DFT results

Compound  Symmetry  Case  Functional  Direction-averaged ρλ [10⁻¹⁶ Ω m²]  in-plane ρλ product [10⁻¹⁶ Ω m²]  c-axis resistivity scaling figure of merit (ρ_0λ) [10⁻¹⁶ Ω m²]
CoPd  P-3m1  2 + 2 superlattice  PBEsol  7.444  6.345  11.39